Simulation summary

DFT-r2SCAN gives La10Ga3As3 (P-62m, hexagonal) an average volume of lanthanum atoms by Bader partitioning of 27.6 Å3, an average volume of gallium atoms by Bader partitioning of 34.5 Å3 and an average volume of arsenic atoms by Bader partitioning of 33.2 Å3.